triclinic Lu$_2$Ge$_2$O$_7$ (lutetium pyrogermanate) in P$\bar{1}$, Al atom occupying a Ge lattice site, 2i site at (0.3, 0.33, 0.73) | HSE (remark: further charges may be stable) | donor level (+1/0) above E$_v$ 0.52 eV | donor level (+1/0) below E$_c$ 4.79 eV | acceptor level (0/-1) above E$_v$ 0.77 eV | acceptor level (0/-1) below E$_c$ 4.53 eV
orthorhombic BaTiO$_3$ (barium titanate) in Amm2, Ta atom occupying a Ti lattice site | HSE (remark: further charges may be stable; By its imaginary polar vibration the perfect crystal would distort at 0 K, and these numbers are for the undistorted form) | donor level (+1/0) above E$_v$ 3.45 eV | donor level (+1/0) below E$_c$ 0.46 eV